Calculated properties

AlSb(110)/Ga2AsP(112) [zincblende (110)] stack
functional: r2SCAN+rVV10
work of separation: 0.853 J/m²
shortest distance across: 2.41 Å
interface dipole: -0.0614 eV